DFT results

Compound	Symmetry	Case	Theory	Remark	Result
*CH3CH(CH3)N → *CH3C(CH3)N + *H over Ni(111)	-	-	harmonic transition-state theory on r2SCAN+rVV10//rev-vdW-DF2	the same calculation in rev-vdW-DF2 missed its lab check on barriers	log10 of the forward rate constant in s⁻¹ (200 °C) 7.8; log10 of the forward rate constant in s⁻¹ (300 °C) 8.8; log10 of the forward rate constant in s⁻¹ (400 °C) 9.4; log10 of the backward rate constant in s⁻¹ (300 °C, per site at unit coverages) 5.5
cubic scandium trialuminide	Pm-3m, #221	freestanding (111) thin film (t = 1.18 nm), slab of 5 atomic layers, ordered F adlayer (3.5 atoms/nm²) on the top surface, 300 K, transport along [10-1]	RPBE on rescaled r2SCAN geometries	not checked against measurements	ballistic conductance per width 4.73 G₀/nm; ballistic conductance per cross-sectional area 0.307 ×10¹⁵ S/m²; ratio to the bulk's ballistic conductance per area 0.547; ratio to the bulk's conductivity (at the same constant relaxation time) 0.232; ratio to the clean film's ballistic conductance (along the same crystal direction) 0.897
aluminum nitride	-	P_Al center, isotropic average, with 1e20 neutral defects per cm³	PBEsol (partly with r2SCAN force constants) + T-matrix and Boltzmann transport	the same calculation in r2SCAN missed its lab check	lattice thermal conductivity at 300 K (with only the defect's mass change) 307 W/(m K); lattice thermal conductivity at 300 K (with only the defect's force-constant change) 125 W/(m K)
bcc Mo(110) / 7 atomic planes of N-terminated rock-salt TiN(111) / fcc Cu(111) junction	-	bottom/middle/top, surface cell ratio 10:9:12, ε_max = 1.9%, in-plane rotation of close-packed rows between adjacent crystals 0° (lower interface), 29° (upper interface)	PBEsol + Landauer transport	the same calculation in r2SCAN missed its lab check on sharp joins of pure metals; an idealized interface	specific resistance 4.75 fΩ m²; mean electron reflection probability (incident from the lower Mo) 85.3 %; mean electron reflection probability (incident from the upper Cu) 84.0 %; Landauer conductance per area 0.1784 ×10¹⁵ S/m²
am-InGaZnO4	-	O atom (bonded to 1 In, 1 Ga and 1 Zn; to 1 In, 1 Ga and 2 Zn without the defect; 2.68 Å from the defect) at an O vacancy (charge +2; the missing O was bonded to 3 In and 1 Ga; nearest metals Ga at 2.1 Å, In at 2.3 Å, In at 2.4 Å, In at 2.5 Å and Zn at 3.1 Å)	HSE06 on r2SCAN geometries	such values missed their lab check; a learned potential made the glass; includes a lasting rearrangement of the glass	quadrupole coupling C_Q of ¹⁷O 5.77 MHz
gaseous HfF4(PH3)	-	-	PBE0-D3(BJ)	-	shortest Hf-F distance (centre to ligand) 1.895 Å; longest Hf-F distance (centre to ligand) 1.905 Å; Hf-P distance (centre to ligand) 2.951 Å; intrinsic atomic orbital charge on the central Hf 1.87 e; Bader charge on the central Hf 2.79 e
pair of neutral V and Te atoms in vacuum	-	lowest-energy electronic solution found, vs. two non-interacting atoms	scalar-relativistic CCSD(T)	not checked against measurements	interaction energy (0.4 Å apart) 3662.9 eV; interaction energy (0.45 Å apart) 2661.7 eV; interaction energy (0.5 Å apart) 1967.1 eV; interaction energy (0.6 Å apart) 1077.7 eV; interaction energy (0.7 Å apart) 629.1 eV; interaction energy (0.8 Å apart) 394.5 eV
orthorhombic platinum silicide	Pnma, #62	freestanding (010) thin film (t = 1.08 nm), 6 monolayers	r2SCAN meta-GGA	not checked against measurements	excess energy over the bulk crystal (0 K) 0.271 eV/atom; excess energy per nominal surface area (0 K) 1.56 J/m²
hexagonal ruthenium metal	P63/mmc, #194	uniaxial tension along [2-1-10] superimposed on a constant hydrostatic pressure of 4 GPa, other stress components relaxed, stress and strain relative to the hydrostatic state	RPBE	-	true tensile stress (at 13.8% tensile strain) 28.4 GPa; true tensile stress (at 15% tensile strain) 26.9 GPa
gaseous IrCl2(NH2)	-	name: amidodichloroiridium	ωB97M-V without VV10//ωB97X-D3(BJ)	not checked against measurements	mean static electronic polarizability 11.8 Å³
monoclinic hafnium dioxide	P21/c, #14	baddeleyite form with β = 100° and a < b < c, stretched by the same strain in all directions in the (010) plane, thickness unconstrained	HSE06 on r2SCAN geometries	not checked against measurements; in r2SCAN an instability sets in before the peak	ideal biaxial strength (estimated at r2SCAN's peak strain) 14.4 GPa
adsorbate-free β-Ga2O3(010)	-	reaction GaCl3(PMe3)* + 3 H* (on O) → Ga vacancy holding 3 H + GaCl3(PMe3)(g) at a top Ga atom (originally bonded to 3 O), 1.37 nm² surface cell	r2SCAN+rVV10	not checked against measurements; a state may be metastable; the surface is metastable, as it has a lower form	desorption energy of the etch product 3.23 eV
CF2 adsorption complex on clean Ta(110)	-	associative (non-dissociative) adsorption at 0.81 nm⁻²	rev-vdW-DF2	the same calculation in r2SCAN+rVV10 missed its lab check; at best metastable, as a reacted form is lower in r2SCAN+rVV10	adsorption energy (negative if bound) -2.56 eV
gaseous SbBr3⁻	-	doublet, anion of: antimony tribromide	ωB97X-D3(BJ)	-	zero-point energy 0.046 eV
am-In2O3	-	O atom (bonded to 4 In; 3.62 Å from the defect) at interstitial H (charge +1; as a hydroxyl; nearest metals In at 2.5 Å, In at 2.6 Å, In at 2.9 Å, In at 3.1 Å and In at 3.3 Å)	r2SCAN meta-GGA	not checked against measurements; a learned potential made the glass; the structure isn't a minimum in HSE06; without the cell's charged background, about 0.2 eV higher per unit of positive charge; with the core hole its sign may differ	initial-state O 1s binding-energy shift (relative to its element's mean in the defect-free film) 0.25 eV; initial-state O 1s binding-energy shift (relative to the same atom without the defect) 0.22 eV
trimethyl(pyrrolidino)silane adsorbed on TiN(111), with a full layer of O in the places of the next N, and H on one O in three	-	coverage 1.08 per nm², reacted: SiC7H18N (with H from the surface, unbound)	rev-vdW-DF2	not checked against measurements; an idealized termination; other products may be lower	reactive adsorption energy from the gas (negative if exothermic) -1.34 eV
the reaction BH3* + Cl* → BH2* + HCl* on Rh(211)	-	-	harmonic transition-state theory on optB88-vdW//rev-vdW-DF2	the same calculation in rev-vdW-DF2 missed its lab check on barriers; probably too high; no saddle, and the path may rise further; a reactant or product has no intact minimum	log10 of the forward rate constant in s⁻¹ (200 °C, per site at unit coverages) -2.8; log10 of the forward rate constant in s⁻¹ (300 °C, per site at unit coverages) 0.3; log10 of the forward rate constant in s⁻¹ (400 °C, per site at unit coverages) 2.5
silicon	-	V_Si–Bi_Si complex, total spin moment of 1 μB in the 0 charge state and 2 μB in the -1 charge state	DD-r2SCAN	the spin is unsure; may be a broken-symmetry spin state	transition level above valence band (0/-1) 0.79 eV; transition level below conduction band (0/-1) 0.36 eV
a Si dangling bond (backed by two Si and one O) near the interface of SiO2 on Si(001)	-	1.2 Å into the Si from interface 1, total charge +1, reaction: Si-H → bare Si + H in a nearby bond	r2SCAN + harmonic transition-state theory	one path at one site in one model; only H's modes are counted; no tunnelling; the same calculation in HSE06 missed its lab check	kinetic isotope effect on the reverse rate, hydrogen over deuterium (at 125 °C) 1.8; kinetic isotope effect on the reverse rate, hydrogen over deuterium (at 400 °C) 1.6
CsCl-type LuRh	-	DFT-r2SCAN optimised crystal structure	DFT (PBEsol)	-	mean Fermi velocity 6.85 ×10⁵ m/s
tetragonal (P42/nmc) ZrO2 with Cr on 12.5% of the cation sites and compensating vacancies on 3.12% of the O sites	-	stress-free, one quasi-random Zr28Cr4O62 cell	HSE06 hybrid DFT	the same calculation in r2SCAN+rVV10 missed its lab check; the tetragonal cell is distorted, and is tetragonal only on average	mean static permittivity (at fixed strain) 25.5; lowest principal static permittivity (at fixed strain) 23.6; middle principal static permittivity (at fixed strain) 25.6; highest principal static permittivity (at fixed strain) 27.3
gas-phase dissociative ionization e⁻ + AlMe(OH)2 → AlMe(OH)⁺ + OH + 2 e⁻	-	-	B2GP-PLYP-D3(BJ)//ωB97X-D3(BJ)	not checked against measurements	thermochemical threshold energy at 0 K 12.07 eV
bare Si(001)-(2×1) surface, biaxial strain −3.0%	-	reaction Sb (adatom) + Si (top layer) → Sb (top layer) + Si (adatom) (an adatom's exchange into the top layer), 2.22 nm² surface cell	HSE06-D3(BJ)//r2SCAN+rVV10	not checked against measurements	reaction energy -0.09 eV
gas-phase dissociation CNMe → CN + CH3	-	parent molecule: methyl isocyanide	CCSD(T)//ωB97X-D3(BJ)	not checked against measurements	bond dissociation energy at 0 K 4.16 eV